Calculated properties

When gaseous FeCp(SiH3)(CO) (name: carbonyl(cyclopentadienyl)(silyl)iron) is calculated with r²SCAN-D4//ωB97X-D3(BJ) (remark: not checked against measurements), the vertical IP is 7.88 eV, the vertical electron affinity is 1.43 eV, the EA_ad is 1.82 eV and the anion vertical detachment energy is 1.97 eV. When gaseous Mo(NtBu)F (name: (tert-butylimido)fluoromolybdenum) is calculated with r²SCAN-D4//ωB97X-D3(BJ) (remark: not checked against measurements), the vertical IP is 7.96 eV, the first adiabatic ionization energy is 7.42 eV, the vertical electron affinity is 0.71 eV, the EA_ad is 0.76 eV and the anion vertical detachment energy is 0.77 eV. When gaseous BCl2(O2CH) (name: dichloro(formato)borane) is calculated with PBE0-D3(BJ)//ωB97X-D3(BJ) (remark: not checked against measurements), the vertical IP is 11.14 eV, the first adiabatic ionization energy is 10.34 eV, the EA_ad is 0.90 eV and the anion vertical detachment energy is 2.74 eV. We ran B2GP-PLYP-D3(BJ)//ωB97X-D3(BJ) on gaseous Co(tmeda) (name: (tetramethylethylenediamine)cobalt) (remark: not checked against measurements; a ground state's spin is unsure; an electronic state is unsure; not a one-electron transition, so may not be a spectrum's first strong band) and found that its vertical IP is 4.06 eV. When gaseous GeH2(GeH3) (name: (germyl)dihydridogermanium) is calculated with CCSD(T)//ωB97X-D3(BJ) (remark: not checked against measurements), the vertical IP is 8.18 eV, the first adiabatic ionization energy is 7.46 eV, the vertical electron affinity is 1.31 eV, the EA_ad is 2.08 eV and the anion vertical detachment energy is 2.77 eV. We ran r²SCAN-D4//ωB97X-D3(BJ) on gaseous MoOI2 (name: diiodooxomolybdenum) (remark: not checked against measurements) and found that its vertical IP is 8.39 eV, its first adiabatic ionization energy is 8.38 eV and its EA_ad is 2.09 eV. When gaseous GaMe(SiMe3) (name: methyl(trimethylsilyl)gallium) is calculated with B2GP-PLYP-D3(BJ)//ωB97X-D3(BJ) (remark: not checked against measurements), the vertical IP is 6.35 eV, the first adiabatic ionization energy is 5.41 eV, the vertical electron affinity is 0.48 eV, the EA_ad is 1.03 eV and the anion vertical detachment energy is 1.46 eV. When gaseous AcOEt (name: ethyl acetate) is calculated with r²SCAN-D4//ωB97X-D3(BJ) (remark: this method's mean absolute error is over its lab check's limit), the vertical IP is 9.99 eV. When gaseous Cu(vtms) (name: (vinyltrimethylsilane)copper) is calculated with ωB97M-V//ωB97X-D3(BJ) (remark: not checked against measurements), the vertical IP is 5.81 eV, the adiabatic ionization potential with rearrangement of the cation is 5.32 eV, the vertical electron affinity is 0.28 eV, the AEA (anion consists of loosely bound fragments) is 0.97 eV and the anion vertical detachment energy (anion consists of loosely bound fragments) is 1.31 eV. When gaseous Mo(OMe)4 (name: tetramethoxomolybdenum) is calculated with r²SCAN-D4//ωB97X-D3(BJ) (remark: not checked against measurements; a ground state's spin is unsure), the vertical IP is 6.11 eV, the first adiabatic ionization energy is 5.83 eV, the EA_ad is 0.78 eV and the anion vertical detachment energy is 1.84 eV. When gaseous Mo(C2H4)(CO)3 (name: tricarbonyl(ethylene)molybdenum) is calculated with PBE0-D3(BJ)//ωB97X-D3(BJ) (remark: not checked against measurements), the vertical IP is 7.84 eV, the first adiabatic ionization energy is 7.61 eV, the vertical electron affinity is 1.33 eV, the EA_ad is 1.61 eV and the anion vertical detachment energy is 1.95 eV. We ran ωB97M-V//ωB97X-D3(BJ) on gaseous HfCl(OH) (name: chloro(hydroxo)hafnium) (remark: not checked against measurements; the spin-orbit correction may lower a closed shell slightly too much) and found that its vertical IP is 7.71 eV, its first adiabatic ionization energy is 7.18 eV, its vertical electron affinity is 0.56 eV and its EA_ad is 0.69 eV.